First-principles data

(Li, Sc)-codoped w-ZnO with Li on 25% and Sc on 25% of cation sites (zero stress, single Zn$_{24}$Li$_{12}$Sc$_{12}$O$_{48}$ SQS, monodomain state) was studied in r2SCAN+rVV10 (remark: not checked against measurements), where its elastic tensor component C$_{11}$ equals 151 GPa, its elastic tensor component C$_{12}$ equals 105 GPa, its elastic tensor component C$_{13}$ equals 103 GPa, its elastic tensor component C$_{33}$ equals 86 GPa and its elastic tensor component C$_{44}$ equals 56 GPa.
the C–Ni pair (neutral atoms, isolated) (lowest potential curve found, separated-atom asymptote set to zero) was studied in scalar-relativistic PBE0 (remark: not checked against measurements), where its interatomic potential at 0.1 Å equals 11826.3 eV, its interatomic potential at 0.125 Å equals 8220.2 eV, its interatomic potential at 0.15 Å equals 5964.3 eV, its interatomic potential at 0.2 Å equals 3389.2 eV, its interatomic potential at 0.25 Å equals 2080.8 eV and its interatomic potential at 0.3 Å equals 1365.0 eV.
the gas-phase abstraction Ir(acac)(cod) + OH → Ir(cyclo[CH2CH2CHCHCH2CHCHCH])(acac) + H2O (acac: acetylacetonate, cod: 1,5-cyclooctadiene) was studied in ωB97M-V//ωB97X-D3(BJ) (remark: this method missed its lab check on activation energies), where its activation enthalpy at 298 K relative to the separated reactants on the doublet surface equals -16.3 kJ mol⁻¹.
Within ωB97X-D3(BJ), gaseous ZnCl(OPh)⁺ (doublet, cation of: chloro(phenoxo)zinc) is found to have a Zn partial atomic charge (Hirshfeld) of 0.71 e, a Cl partial atomic charge (Hirshfeld) of -0.19 e, a Hirshfeld charge on the phenoxo ligand of 0.49 e, a Hirshfeld N$_α$ − N$_β$ for the Zn atom of 0.01, a Hirshfeld N$_α$ − N$_β$ for the Cl atom of 0.00 and a Hirshfeld spin population on the phenoxo ligand of 0.99.